DFT results

orthorhombic Hf<sub>2</sub>C<sub>3</sub> [Cmcm], same cell size and shape as Hf<sub>2</sub>B<sub>3</sub>; MS-PBEl; density of states within about 0.2 eV of the Fermi level: 0.251 states/eV per atom
tetragonal AgCaSe<sub>2</sub> [P4/mmm]; HSE06; density of states within about 0.2 eV of the Fermi level: 0.275 states/eV per atom; mean Fermi velocity: 8.775 10⁵ m/s